Calculated properties

Co8Si (space group I4/mmm) by r2SCAN -> unit-cell edge length a 7.461 Å, c-axis lattice parameter 3.514 Å
Ti2N2S (space group P63/mmc) by r2SCAN -> unit-cell edge length a 3.393 Å, c-axis lattice parameter 12.11 Å
Ba2IrGaN (space group P4/mmm), point defect Cs(Ba), 1 in 12 by r2SCAN -> unit-cell edge length a 5.915 Å, c-axis lattice parameter 3.739 Å, average nearest-neighbor distance at the 2-coordinate dopant site 3.108 Å, relative variation of the volume per atom 1.303 %
Ru7Rh2Pt (space group P-6m2), point defect Ag(Ru) (site 3 of 4), 4.76% Ag by r2SCAN -> unit-cell edge length a 2.716 Å, c-axis lattice parameter 21.66 Å, average nearest-neighbor distance at the 12-coordinate dopant site 2.715 Å, relative variation of the volume per atom 0.680 %